Simulation summary

gold (Au), (111) slab, approximately 9 Å thick; revPBE (remark: doubtful); density of states within about 0.2 eV of the Fermi energy 0.387 states/eV per atom
FeMoAs₂ (Pmn2₁), tungsten substitutional on molybdenum, with 25% tungsten; DFT-PBE; density of states within about 0.4 eV of the Fermi energy 0.685 states/eV per atom; spin polarization P close to the Fermi level -43.91 %; total spin moment ms of the cell 8.103 μ_B; largest on-site spin moment 1.960 μ_B
MgSiTe3 (R3m), sheet, 1 layer; rVV10; formation enthalpy -0.09 eV/atom
HfSeTe (P3m1), free-standing 2D crystal, 2 ML; rev-vdW-DF2 (remark: doubtful: it includes the strain energy of another functional's geometry); cleaving energy 0.34 J/m^2